Computed values

* gas-phase dissociative electron attachment e⁻ + YH(OEt)2 → YH(OEt) + OEt⁻: CCSD(T)//ωB97X-D3(BJ) (remark: not checked against measurements) thermodynamic threshold energy at 0 K 3.38 eV
* gas-phase ion-pair formation e⁻ + Pd(OH)(hfac) → Pd(hfac)⁺ + OH⁻ + e⁻, hfac: hexafluoroacetylacetonato: PBE0-D3(BJ)//ωB97X-D3(BJ) (remark: not checked against measurements) thermodynamic threshold energy at 0 K 9.40 eV
* the gas-phase dissociative electron attachment e⁻ + Ti(OMe)4(OMe2) → Ti(OMe)4⁻ + Me2O: B2GP-PLYP-D3(BJ)//ωB97X-D3(BJ) (remark: not checked against measurements) thermodynamic threshold energy at 0 K 0.24 eV
* the gas-phase dissociative ionization e⁻ + Mg(OiPr)2 → Mg(OiPr)⁺ (rearranged) + OiPr + 2 e⁻: PBE0-D3(BJ)//ωB97X-D3(BJ) (remark: not checked against measurements) thermodynamic threshold energy at 0 K 10.99 eV
* the gas-phase dissociative electron attachment e⁻ + Mg(EtCp)(NH2) → Mg(EtCp)⁻ + NH2: ωB97M-V//ωB97X-D3(BJ) (remark: not checked against measurements) thermodynamic threshold energy at 0 K 2.54 eV
* gas-phase ion-pair formation e⁻ + RhCp(PH3) → Rh(PH3)⁺ + Cp⁻ + e⁻: CCSD(T)//ωB97X-D3(BJ) (remark: not checked against measurements; a ground state's spin is unsure) thermodynamic threshold energy at 0 K 8.23 eV
* gas-phase dissociative electron attachment e⁻ + GaMe2(NC4H8) → GaMe(NC4H8) + CH3⁻, ligand: pyrrolidino: CCSD(T)//ωB97X-D3(BJ) (remark: not checked against measurements) thermodynamic threshold energy at 0 K 3.26 eV
* gas-phase dissociative ionization e⁻ + CoCp(CO)(SMe2) → CoCp(SMe2) + CO⁺ + 2 e⁻: r2SCAN-D4//ωB97X-D3(BJ) (remark: not checked against measurements; a ground state's spin is unsure) thermodynamic threshold energy at 0 K 15.84 eV
* the gas-phase dissociative ionization e⁻ + Ti(NH2)3(NMe2) → Ti(NH2)3 + NMe2⁺ (rearranged) + 2 e⁻: ωB97M-V//ωB97X-D3(BJ) (remark: not checked against measurements; unsure, as CCSD(T) disagrees) thermodynamic threshold energy at 0 K 8.80 eV
* the gas-phase dissociative ionization e⁻ + NiCl2(tmeda) → NiCl(tmeda)⁺ + Cl + 2 e⁻, tmeda: tetramethylethylenediamine: PBE0-D3(BJ)//ωB97X-D3(BJ) (remark: not checked against measurements) thermodynamic threshold energy at 0 K 9.63 eV
* gas-phase dissociative ionization e⁻ + Te(OH)(OtBu) → Te(OtBu)⁺ + OH + 2 e⁻: ωB97M-V//ωB97X-D3(BJ) (remark: not checked against measurements) thermodynamic threshold energy at 0 K 10.79 eV
* dissociative (e,2e) ionization of gas-phase SnCl₄(OH₂) to H₂O⁺ and neutral SnCl₄: CCSD(T)//ωB97X-D3(BJ) (remark: not checked against measurements) thermodynamic threshold energy at 0 K 12.78 eV